Simulation summary

Compound, Space group, Case, Theory, Result
rhombohedral La5Zr3N8, #166, "neutral N vacancy, N-rich regime", r²SCAN, ΔEf 3.40 eV
Sr4BiRuV6O22, P1, -, r²SCAN, bulk modulus B0 81 GPa
tetragonal MgAg5Zn4, #123, neutral Zn vacancy, r²SCAN, total magnetic moment change ΔM upon vacancy formation 0.00 μ_B
Al7BN8, Cm, interstitial Na, "r2SCAN, against HSE06's band edges", EC − ED 1.68 eV; distance of the deepest charge transition level from the closer band edge 1.68 eV
Cu3TaTe4, P-43m, "temperature: 300, doping: 20", r²SCAN, "complexity factor (n-type, 10²⁰ carriers/cm³, 300 K) 2.9; ratio of the maximum n-type power factor along the best axis to the worst-axis power factor at the same carrier concentration and 300 K 1.0; Fermi surface complexity factor at 300 K for a hole concentration of 10²⁰ cm⁻³ 1.8; p-type power factor anisotropy at 300 K (best-axis peak over worst-axis value at the same doping) 1.0"
rock-salt ZrSe, -, non-spin-polarized, r²SCAN, ΔEf -1.17 eV/atom
tetragonal Ga2SeS2, #109, -, HSE06, calculated minimum direct band gap 3.51 eV; calculated band gap with SOC 3.44 eV
K2Zn2O3, P21/c, -, r²SCAN, mass density 4.12 g cm⁻³; E_hull (compound itself excluded from the hull) 1 meV/atom; cohesion energy 3.43 eV/atom